| Formula | Space group | Case | Theory | Remark | Highest Γ-point phonon frequency [cm^-1] |
|---|---|---|---|---|---|
| hexagonal F$_{5}$P | P6$_{3}$/mmc | pressurized to 1.5 GPa | HSE06+D3 | without LO-TO splitting | 1014 |
| tetragonal As$_{2}$O$_{2}$Se | I4/mmm | - | DFT-PBEsol | without LO-TO splitting | 454 |
| orthorhombic MnTaV | Imma | - | DFT-PBEsol | without LO-TO splitting | 416 |
| monoclinic Se$_{4}$TiZr | P2/m | under uniaxial strain of -2% in the [010] direction | r2SCAN+D3(BJ) | without LO-TO splitting | 295 |
| tetragonal BeS$_{4}$Zn$_{3}$ | I$\bar{4}$2m | - | PET-OMat-S+D3(BJ) (machine-learned potential) | without LO-TO splitting | 538 |
| rhombohedral Cd$_{3}$SeTe$_{3}$Zn | R3m | - | PET-OMAD-S (machine-learned potential) | without LO-TO splitting | 182 |
| tetragonal Cu$_{2}$W | I4/mmm | - | hybrid DFT (HSE06) | without LO-TO splitting | 231 |
| tetragonal FeHf$_{4}$Ni | P4/mmm | - | hybrid DFT (HSE06) | without LO-TO splitting | 205 |
| VMoIrRh | Pmmm | - | DFT-PBEsol | without LO-TO splitting | 242 |
| trigonal As$_{2}$BIn$_{2}$N | P3m1 | - | hybrid DFT (HSE06) | without LO-TO splitting | 986 |
| cubic PbSe$_{4}$Zn$_{3}$ | P$\bar{4}$3m | keeping the PbZn$_{3}$S$_{4}$ lattice | DFT-PBEsol | without LO-TO splitting | 259 |
| monoclinic RhS$_{2}$Te | C2/m | - | hybrid DFT (HSE06) | without LO-TO splitting | 373 |